First-principles data

gaseous TiCl4(NH3)⁻, doublet, anion of: amminetetrachlorotitanium
functional: ωB97X-D3(BJ)
maximum Hirshfeld N_α − N_β on one Cl atom: 0.03
Hirshfeld spin population on coordinated ammonia: 0.01

gaseous MoCl4(NCMe)⁻, quartet, anion of: (acetonitrile)tetrachloromolybdenum
functional: ωB97X-D3(BJ)
maximum Hirshfeld N_α − N_β on one Cl atom: 0.13
Hirshfeld spin population on the acetonitrile ligand: 0.10